Calculated properties

[r²SCAN+rVV10] monolayer WS2 on Cd(10-10): VL shift on addition of the two-dimensional layer = 0.203 eV
[r²SCAN+rVV10] cobalt(101̄0)–single-layer molybdenum diselenide interface: VL shift on addition of the two-dimensional layer = -0.700 eV
[r²SCAN+rVV10] monolayer MoSe2 on Cd(10-10): VL shift on addition of the two-dimensional layer = 0.205 eV